Calculated properties

Ge–Ge bond rupture on HF$_2$⁻ attack in aqueous medium (germanium represented by the cluster Ge(GeH$_3$)$_3$–GeH$_3$), reactants plus 3 explicit H2O, etchant conc. 1 M, direct non-adduct route; ωB97M-V/C-PCM//B3LYP-D4 (remark: this method missed its lab check); complexation free energy at 25 °C (reactant complex minus separated reactants) 45.6 kJ/mol; relative free energy of the post-cleavage intermediate carrying a new group on its center (25 °C, sum of isolated reactants set to zero) 155.2 kJ/mol; ΔG(TS2, 2 H transfers) vs. separated reactants at 25 °C 183.5 kJ/mol; G$_{rel}$ of the product complex (25 °C, reference: infinitely separated reactants) 55.3 kJ/mol
O vacancy near the SiO$_2$/polar-GaN interfaces, GaN(0001)/a-SiO$_2$, Ga face, interface 1, 1.2 Å into a-SiO$_2$, site coordinated by 1 Ga + 1 Si; r²SCAN (remark: one site in one model; a metastable level in HSE06; the same calculation in HSE06 missed its lab check); energy of the +2/+1 transition level relative to the valence-band edge of GaN 1.93 eV; energy of the +1/0 transition level relative to the valence-band edge of GaN 1.41 eV
gas-phase dissociative ionization e⁻ + ZnMe(NEt2) → Zn(NEt2) + CH3⁺ + 2 e⁻; ωB97M-V//ωB97X-D3(BJ) (remark: not checked against measurements); minimum energy thermochemically required for the reaction at 0 K 13.05 eV
H-terminated Si(100)-(2×1) (one H per dimer atom), etch step (*O)(*Si)(*SiH)SiH + H(g) → (*O)(*SiH)SiH2 + *Si• (H• breaking the Si-Si back bond; O inserted in one of its back bonds), periodic slab with a lateral area of 1.18 nm²; r2SCAN+rVV10; change in perpendicular dipole moment per cell from the starting surface to the end of the step (positive towards the vacuum, any evolved gas removed) 0.04 e Å
the gas-phase dissociation CrOF2 → CrF2 + O; ωB97M-V//ωB97X-D3(BJ) (remark: not checked against measurements; unsure, as CCSD(T) disagrees); energy required to break the bond at T = 0 K 4.58 eV
amorphous SiO2 with 4.1 OH per nm², band of the antisymmetric Si-C stretch of CH3 bonded to Si (mixed with the skeletal bend at Si bonded to two C and two O; rock of CH3 bonded to Si; one mode per cell) at the reacting site after the step O-H* + O-SiMe2(NMe2)* → (O)2SiMe2* + HNMe2 (earlier: SiMe2(NMe2)2 binds at O-H and loses NMe2 as HNMe2), 1.5 nm² cell; GGA-PBEsol (remark: not checked against measurements; one small patch, and a learned potential made the glass; the product may have lower forms); IR intensity per cell from the dynamic dipole normal to the surface 11 km/mol
(0001) surface of β-Si$_3$N$_4$ with NH$_2$ and NH coverages of 6.0 and 6.0 nm⁻², C atom (in C2F3O2, which has no bond to the surface; bonded to 2 O and C) of reacted CF3COOH (split into C2F3O2 (with no bond to the surface) and H (on N)), adsorption density 0.67 nm⁻²; r2SCAN+rVV10 (remark: other products may be lower); shortest C–O bond length 1.23 Å; distance from C to its farthest bonded O neighbor 1.26 Å; bond distance R(C–C) 1.56 Å; Δz above the uppermost heavy atom of the adsorbate-free surface 1.7 Å
reaction Ru(tmm)(CO)* → Ru(tmm)* + CO* on Ru(10-15), tmm: trimethylenemethane; harmonic transition-state theory on RPBE//rev-vdW-DF2; log10 of the rate constant of the forward reaction in s⁻¹ at 200 °C 10.7; log10 of the rate constant of the forward reaction in s⁻¹ at 300 °C 11.1; log10 of the rate constant of the forward reaction in s⁻¹ at 400 °C 11.4; base-10 logarithm of the per-site reverse rate constant in s⁻¹ at 300 °C and unit coverages 12.9
monoclinic zirconium dioxide [P2$_1$/c], Tc dopant on a Zr site, minimum-energy configuration at every charge state; HSE (remark: the supercell may bias an open shell's anisotropy; not checked against measurements); lowest eigenvalue of the elastic dipole tensor in charge state -1, with the Fermi level at the VBM (positive for lattice expansion) -5.8 eV; intermediate principal value of the elastic dipole tensor (positive = expansive) for charge state -1, Fermi level at the VBM -1.3 eV; largest principal value of the elastic dipole tensor in charge state -1 with the Fermi level at the VBM (positive for lattice expansion) 4.3 eV
W-substitutional Sc in freestanding ML 2H-WS$_2$; dielectric-dependent range-separated hybrid r2SCAN (remark: such values missed their lab check); (+1/0) thermodynamic transition level above the valence band edge 0.27 eV; (+1/0) thermodynamic transition level below the conduction band edge 2.66 eV; vacuum-referenced (+1/0) charge transition level -6.16 eV; (0/-1) thermodynamic transition level above the valence band edge 1.29 eV; (0/-1) thermodynamic transition level below the conduction band edge 1.64 eV; vacuum-referenced (0/-1) charge transition level -5.15 eV
Re$_2$Al [I4/mmm], off-stoichiometric, +0.2 at.% Al; RPBE + dilute-defect thermodynamics (remark: the same calculation in r2SCAN missed its lab check on diffusion in compounds; the path's top is no true saddle, so the barrier is a little low); Q$_{eff}$ (Re vacancy, ∥ c, 300 °C), formation plus migration 5.49 eV
baddeleyite-type hafnia, Zr dopant on a Hf site complexed with H in an interstitial position, charge +1, atom: Zr with 7 O at 2.04 to 2.30 Å, part of the defect; r2SCAN ΔSCF (remark: such values missed their lab check, which had only other elements); initial-state component of the Zr 3d XPS chemical shift, referenced to zirconium substituting for hafnium in the 0 charge state 0.34 eV
oxidative addition RhCl(PF3)(g) + HCl(g) → RhHCl2(PF3)(g); r2SCAN-D4//ωB97X-D3(BJ) (remark: the same calculation in ωB97M-V missed its lab check on activation energies); ΔH‡(298 K) relative to separated reactants on the triplet surface -15.6 kJ/mol
the aqueous cleavage of the Si-N bond of Si(NH2)F2-NHSiH3 (a cluster model of silicon nitride) by water, 3 further explicit waters, in pure water, associative path; ωB97M-V/C-PCM//B3LYP-D4 (remark: this method missed its lab check; in ωB97M-V/SMD it lies below a neighboring minimum, so is no barrier from that side); ΔG‡ of TS3 (step with 2 H transfers) with respect to the separated reactants at 25 °C 39.4 kJ/mol
a-InGaZnO$_4$ (cooling rate 270 K/ps), O atom (bonded to 1 In and 2 Ga; to 1 In, 2 Ga and 1 Zn without the defect; 3.03 Å from the defect) at an O vacancy (charge 0; the missing O was bonded to 2 In and 1 Ga; nearest metals Ga at 1.6 Å, In at 1.7 Å, In at 2.5 Å, In at 3.5 Å and In at 3.5 Å); HSE06 on r2SCAN geometries (remark: such values missed their lab check; a learned potential made the glass); oxygen-17 quadrupolar coupling C_Q 3.12 MHz
gaseous TiMeCl, name: chloro(methyl)titanium; r2SCAN-D4//ωB97X-D3(BJ) (remark: not checked against measurements); vertical IE 7.53 eV; adiabatic ionization energy 7.26 eV; vertical electron affinity 0.73 eV
clean NiAl(110) surface, N atom (bonded to 3 H, and to Al of the surface) of intact adsorbed NH3, adsorption density 1.08 nm⁻²; PBEsol ΔSCF on r2SCAN+rVV10 geometries (remark: not checked against measurements); N 1s BE shift from N with 3 bonded H neighbors in NH$_3$ vapor (WF of the adsorbate-free surface added) -0.19 eV
oxygen vacancy (V_O) close to the interface between amorphous ZrO$_2$ and amorphous Al$_2$O$_3$, at a depth of 4.2 Å in amorphous ZrO$_2$ from interface 1, 3-fold coordinated by Zr; r²SCAN (remark: one site in one model; the glass itself may hold the carrier; a nearby site is lower; a lower state of another sort isn't counted; a lower structure may be missing; the same calculation in HSE06 missed its lab check); ε(+2/+1) − E$_{VBM}$, a-ZrO$_2$ 3.33 eV
Mo(110) slab with a N(CH$_3$)$_2$ adsorbate layer, simulation cell of 1.12 nm² in the surface plane; r2SCAN+rVV10//rev-vdW-DF2 (remark: a forced packing, past saturation); adlayer energy of formation normalized per adsorbate, 6.2 adsorbates per nm², reference gases CH$_4$, NH$_3$ and H$_2$ 1.51 eV
amorphous InGaZnO_x (In/Ga/Zn molar ratio 4/2/3), O atom (neighbours In at 2.14 Å (which has 4 O), In at 2.17 Å (6 O), In at 2.37 Å (6 O), In at 2.38 Å (7 O); 2.74 Å from the defect) at an O vacancy holding one H (charge +1; as H on metal; the missing O was bonded to 2 In and 2 Zn; nearest metals Zn at 1.8 Å, Zn at 1.9 Å, In at 2.0 Å, In at 2.6 Å and In at 3.7 Å); LAK on r2SCAN geometries (remark: such values missed their lab check; a learned potential made the glass); oxygen-17 quadrupolar coupling C_Q 2.11 MHz; asymmetry parameter of the nuclear quadrupole interaction 0.67
ReBr$_2$ + Br⁻ channel of DEA to gaseous ReBr$_3$; ωB97M-V//ωB97X-D3(BJ) (remark: not checked against measurements); minimum energy thermochemically required for the reaction at 0 K -0.57 eV
product complex of the gas-phase reaction WF6 + Si(OH)(OSiH3)3 → W(OSi(OSiH3)3)F5 + HF, singlet; second reactant: a molecular model of a lone silanol; surface modeled: silica; ωB97X-D3(BJ); H-F bond distance (bond that forms during the reaction) 0.94 Å; Mayer bond order for the hydrogen–fluorine bond established in the course of the reaction 0.92
Ga–P bond cleavage in Ga(OH)$_2$(H$_2$O)-PH$_2$ (a cluster model of GaP) by OH⁻ in aqueous solution, no further explicit waters, etchant at 1 mol/L, hydrolysis; DLPNO-CCSD(T)/CBS//B3LYP-D4 plus ωB97M-V/SMD solvation (remark: this method missed its lab check; the metal has fewer neighbors than in many solids, so may react far more easily than its film; the metal may hold too few waters; with so few waters the separated reactants lie too high, so the etchant seems too reactive; ωB97M-V's barriers on metals are below measured ones); effective activation Gibbs energy at 25 °C (maximum rise above the lowest preceding minimum, reactants included) 99.8 kJ/mol; log10 of the Eyring rate constant per bond (s⁻¹) at 25 °C and 1 M etchant -4.7
single Sc atom on suspended single-layer 1H-TaS$_2$ with one V_S in the top face; rev-vdW-DF2 (remark: the same calculation in r2SCAN+rVV10 missed its lab check; a site away from the opening is lower); E$_{ads}$ at the most favorable site, referenced to the isolated atom, positive for binding 5.58 eV; most favourable site energy per Sc atom relative to bulk Sc -1.46 eV; energy of the lowest-energy site referenced to the adatom on the pristine sheet 0.82 eV
amorphous organosilicate dielectric (SiCOH) containing one -CH3 group per silicon atom (simulated as Si$_{22}$C$_{22}$O$_{33}$H$_{66}$), reaction Si-O + NH3 → Si-NH2 + H-O of one molecule with one Si-O bond, minimum over the sampled bonds of this type; r2SCAN on r2SCAN+rVV10 geometries (remark: barely checked against measurements; the glass is a bond-switching model; probably about 0.2 eV too low, to judge by coupled cluster on molecules); saddle-point energy (isolated molecule + pristine glass taken as zero) 1.12 eV
one In atom on free-standing monolayer 1H-WSe2 with a vacancy of one W and three of its Se neighbours (cut from the upper face), where it lands from below; r2SCAN+rVV10 (remark: this method missed its lab check); atom height above the monolayer mid-plane -2.92 Å
aqueous conversion of [Ta(NO2)(OH)4(H2O)] (distorted octahedral, singlet, ligand bound by 1 O) to [Ta(NO2)(OH)4(H2O)] (pentagonal bipyramidal, singlet, ligand bound by 2 O), ligand, in any protonation state: nitrite; LC-ωPBE-D3(BJ)/SMD//B3LYP-D4 with no outer waters (remark: not checked against measurements); change in standard Gibbs free energy at 25 °C 5.6 kJ/mol
decomposition of adsorbed AlH$_2$(CH$_3$) to adsorbed AlH$_2$ and adsorbed CH$_3$ on Al-terminated θ-CuAl$_2$(001); harmonic transition-state theory on RPBE//rev-vdW-DF2; log10 of the rate constant of the forward reaction in s⁻¹ at 200 °C 4.7; log10 of the rate constant of the forward reaction in s⁻¹ at 300 °C 6.0; log10 of the rate constant of the forward reaction in s⁻¹ at 400 °C 6.8; base-10 logarithm of the per-site reverse rate constant in s⁻¹ at 300 °C and unit coverages 8.1; log10 of the reactive sticking coefficient at 300 °C 0.0
Si2N• center near the Si$_3$N$_4$/Si(001) interface, 3.1 Å deep in a-Si$_3$N$_4$, measured from interface 1; TASK (remark: one site in one model; shallow levels aren't counted); single stable charge state over the full range of E$_F$ in the Si gap -1 e
Cu/Cu(111), single adatom at a B-type step with alternating Cu and Ge edge atoms; GGA-PBEsol (remark: the same calculation in r2SCAN+rVV10 missed its lab check on metal adatoms; the added element's arrangement is assumed); E$_{ads}$(step foot) relative to the gas-phase atom (negative = exothermic) -3.678 eV
O-deficient site (V_O) with added N close to the a-SiO$_2$/a-InGaZnO$_4$ interface, 6.4 Å deep in a-InGaZnO$_4$, measured from interface 1; r²SCAN (remark: one site in one model; a metastable level in HSE06; the glass itself may hold the carrier; includes a wider rearrangement of the stack; the same calculation in HSE06 missed its lab check); ε(+2/+1) − E$_{VBM}$, a-InGaZnO$_4$ 1.47 eV; ε(+1/0) − E$_{VBM}$, a-InGaZnO$_4$ 1.03 eV
amorphous In-Ga oxide (In:Ga = 1:2), O atom (neighbours Ga at 1.97 Å (which has 5 O), In at 2.15 Å (5 O), Ga at 2.15 Å (6 O), In at 2.28 Å (6 O)), defect-free, quenched sample 1; r2SCAN ΔSCF (remark: not checked against measurements; a learned potential made the glass); XPS chemical shift ΔE$_b$ of the O 1s level relative to its mean in the defect-free film -0.06 eV